- Mo (Im-3m), Sb on Mo's site at the 1/2⟨111⟩ 71° mixed dislocation, Burgers vector 1/2⟨111⟩, line along ⟨111⟩, glide plane (110), one defect per 8.1 Å of line: GGA-PBEsol (remark: the same calculation in r2SCAN missed its lab check in other metals) dislocation binding energy E<sub>b</sub> (E<sub>b</sub> > 0 means attraction) 1.00 eV
- 5-layer stack of BN in Ab Bc Ab Ca Ab stacking, sites lettered from the bottom, anions in capitals: rev-vdW-DF2 with spin-orbit coupling (remark: not checked against measurements) V_2 − V_1 (mean electrostatic potential at each layer's atoms, layers numbered from the bottom) 157.1 mV, V_3 − V_2 (mean electrostatic potential at each layer's atoms, layers numbered from the bottom) -134.1 mV, V_4 − V_3 (mean electrostatic potential at each layer's atoms, layers numbered from the bottom) -137.8 mV, V_5 − V_4 (mean electrostatic potential at each layer's atoms, layers numbered from the bottom) 102.9 mV